{"formula": "Al7AgCa2", "sg": "P4mm", "case": "neutral Al vacancy defect (site 4 of 5), supercell of 40 atoms", "xc": "r2SCAN meta-GGA", "mean outward shift of the defect site's first shell of neighbours [Å]": -0.030, "largest shift of a host atom [Å]": 0.261}